Calculations on ordered AlSe0.5S0.5 (space group P2/m) with MGGAC yield a mean electron mass of 1.17 electron masses.
With HSE12, we obtain for NaOsF6 (space group R-3m) a mean electron mass of 5.88 electron masses.
Calculations on HgPb2Cl4 (space group C2/m) with vdW-DF3-opt2 yield a mean electron mass of 0.29 electron masses.
Calculations on Ba4H4AtCl3 (space group I4mm) with DFT-PBEsol yield a mean electron mass of 0.54 electron masses.
With DFT (LDA), we obtain for Sn2H3Br (space group Cmcm) (remark: doubtful: the gap is so narrow that the bands may be inverted) a mean electron mass of 0.27 electron masses.
Calculations on InAl2GaPSb3 (space group Cm) with DFT-PBEsol (remark: doubtful: the gap is so narrow that the bands may be inverted) yield a mean electron mass of 0.14 electron masses.
With DFT-r2SCAN, we obtain for Cd5HgZn2Se8 (space group P3m1) a mean electron mass of 0.08 electron masses.
Calculations on BeZnSi2As4 (space group I-42m) with DFT-HSE06 yield a mean electron mass of 0.17 electron masses.